Ga3Ni2RhZr3 (space group P-62m), (10-10) face, 17.9 Å slab; hybrid DFT (HSE06) (remark: doubtful: it includes the strain energy of another functional's geometry); specific surface energy: 2.30 J/m²
Zr3Hf2C5 (space group C2/m), (1 0 0) face, 4.7 Å slab; hybrid DFT (HSE06) (remark: doubtful: it includes the strain energy of another functional's geometry); specific surface energy: 4.27 J/m²
Ni3Co8Fe (space group P-31m), (10-10) face, 11.1 Å slab; DFT (r2SCAN); specific surface energy: 2.60 J/m²
Bi4Y5Te (space group I4/m), (1 1 0) face, 13.9 Å slab; DFT (LDA) (remark: doubtful: it includes the strain energy of another functional's geometry); specific surface energy: 0.99 J/m²
GaBa (space group P6_3/mmc), (11-20) face, 16.8 Å slab; DFT (r2SCAN); specific surface energy: 0.59 J/m²
Pd3PtMg2 (space group Cmmm), (0 1 0) face, 18.2 Å slab; optPBE-vdW (remark: doubtful: it includes the strain energy of another functional's geometry); specific surface energy: 1.40 J/m²
SrCo2Ga2 (space group I4/mmm), (100) surface, 6.2 Å film; hybrid DFT (HSE06) (remark: doubtful: it includes the strain energy of another functional's geometry); specific surface energy: 0.33 J/m²
LuB2C (space group Pbam), (0 1 0) face, 13.5 Å slab; PET-MAD-S 1.6 (machine-learned potential); specific surface energy: 2.81 J/m²
IrO2 (space group P4_2/mnm), (1 0 0) face, 9.0 Å slab; DFT (PBEsol); specific surface energy: 2.27 J/m²
CsSnSb (space group C2/m), (110) surface, 8.4 Å film; HISS (remark: doubtful: it includes the strain energy of another functional's geometry); specific surface energy: 0.26 J/m²
Y5SbBi4 (space group Immm), (1 0 0) face, 6.6 Å slab; DFT (r2SCAN); specific surface energy: 1.12 J/m²
Sc6Se5S (space group C2/m), (0 1 0) face, 5.7 Å slab; DFT (LDA) (remark: doubtful: it includes the strain energy of another functional's geometry); specific surface energy: 1.05 J/m²